Simulation summary

Be2IrZnO6 (R-3) by MACE-MPA-0 (machine-learned potential) → wavenumber of the lowest-lying optical phonon at the Brillouin zone centre (negative if imaginary) 139.5 cm-1
La2Cu3Sn6 (I4mm) by PET-OMat-S (machine-learned potential) (remark: without LO-TO splitting) → maximum zone-center phonon frequency (no LO-TO splitting) 214 cm-1